{"formula": "AlCl6Cs2Tl", "sg": "Fm-3m, #225", "case": "biaxial ε_∥ = -0.75%, (111) plane", "xc": "DD-PBE0", "calculated band gap [eV]": 5.98}
{"formula": "Hf5N6Sc", "sg": "C2/m, #12", "case": "pressure: 4 GPa", "xc": "BEEF-vdW", "calculated band gap [eV]": 0.00}